Calculated properties

1. TaRu5Si4, (101) film, about 9 Å thick (on the ordered crystal's own axes): MS1 density of states within about 0.2 eV of the Fermi energy 0.451 states/eV per atom
2. Y5PtS4 (space group I4/mmm): r2SCAN-L (remark: doubtful: it includes the strain energy of another functional's geometry) formation energy from the elements -1.98 eV atom⁻¹
3. NiPd3Sb8 (space group R-3), (0001) slab, 3.7 Å thick film: r2SCAN meta-GGA (remark: doubtful) work function φ 4.31 eV
4. W2InLiO8 (space group C2/c), neutral vacant O site (site 3 of 4), 48-atom simulation cell: r2SCAN meta-GGA theoretical widest band gap in the vicinity of the Fermi level 1.989 eV, theoretical HOMO-LUMO gap 1.989 eV